- ordered Mg$_{0.5}$Zn$_{0.5}$H$_{2}$O$_{2}$, 2D sheet: HSE06@PBE E$_{vac}$ − E$_{CBM}$ 1.2 eV
- 15R-SZn(11$\bar{2}$0) surface (R3m, #160), 3.8-Å-thick slab: GGA-PBE E$_{vac}$ − E$_{CBM}$ 3.2 eV [experiment: SZn (phase not stated): electron affinity = 4 eV]